## SnGe6 in Imm2, Al substituting for Ge (site 2 of 7), 1 in 24
r2SCAN+rVV10 results
remark: doubtful: it includes the strain energy of another functional's geometry
substitution energy E_sub: 0.16 eV

## ScRh2CoC in P4/mmm, #123, Fe_Co center, 1/6 substitution
mTASK results
density of electronic states g(E) within roughly 0.4 eV on either side of the Fermi level: 0.309 states/eV per atom
spin polarization near E_F: -8.78 %
total magnetization of the cell: 1.595 μ_B
maximum site-projected spin moment: 2.437 μ_B